Simulation summary

## In2Ge2Te7 [Fd-3m]
HSE results
calculated band gap: 0.00 eV

## BeAg2GeS4 [I-42m]
GGA-PBEsol results
calculated band gap: 0.63 eV